Within r2SCAN+rVV10, a freestanding HfO2 membrane with (101) faces and 8 cation layers, derived from the polar oIII polymorph (Pca2_1) (polar axis along c, 1 HCl adsorbed on each surface per 36 Å² cell) (remark: not checked against measurements; it may have no barrier to the lower form; only metastable) is found to have a mean bond length in cation layer 1 (counted from the polarization's positive face) of 2.120 Å, a mean bond length in cation layer 2 (counted from the polarization's positive face) of 2.113 Å, a mean bond length in cation layer 3 (counted from the polarization's positive face) of 2.125 Å, a mean bond length in cation layer 4 (counted from the polarization's positive face) of 2.118 Å, a mean bond length in cation layer 5 (counted from the polarization's positive face) of 2.118 Å and a mean bond length in cation layer 6 (counted from the polarization's positive face) of 2.121 Å.
Within r2SCAN+rVV10, a freestanding ZrO2 membrane with (110) faces and 5 cation layers, derived from the polar oIII polymorph (Pca2_1) (bulk polarization along c, pristine surfaces) (remark: not checked against measurements) is found to have a mean bond length in cation layer 1 (counted from the face with the higher vacuum level) of 2.041 Å, a mean bond length in cation layer 2 (counted from the face with the higher vacuum level) of 2.149 Å, a mean bond length in cation layer 3 (counted from the face with the higher vacuum level) of 2.144 Å, a mean bond length in cation layer 4 (counted from the face with the higher vacuum level) of 2.144 Å and a mean bond length in cation layer 5 (counted from the face with the higher vacuum level) of 2.075 Å.
Within r2SCAN+rVV10, a free-standing (110) slab of tetragonal (P42/nmc) Hf0.5Zr0.5O2 with 6 cation layers (clean slab, Hf and Zr on alternating planes, indexed to a 3.6 × 3.6 × 5.2 Å bulk cell) (remark: not checked against measurements; it may have no barrier to the lower form; only metastable) is found to have a mean bond length in cation layer 1 (counted from the surface, mean of both faces) of 2.077 Å, a mean bond length in cation layer 2 (counted from the surface, mean of both faces) of 2.146 Å and a mean bond length in cation layer 3 (counted from the surface, mean of both faces) of 2.149 Å.